Simulation summary

Crystal & Case & Theory & Ag height above the topmost atoms of the clean surface [Å] & Δr(Ag) relative to the lattice site [Å] & Distance from the silver atom to its nearest silicon neighbor [Å] & Distance from the silver atom to its nearest titanium neighbor [Å] & Bader net atomic charge Q(Ag) [e] & Largest host-lattice atomic displacement u_max [Å] \\
\hline
Ag_Si defect 0.5 Å beneath the Si/Ti-terminated (131) surface of C54 TiSi₂ & axes chosen so that a < b < c & rev-vdW-DF2 & 0.04 & 0.60 & 2.51 & 2.73 & -0.40 & 0.20 \\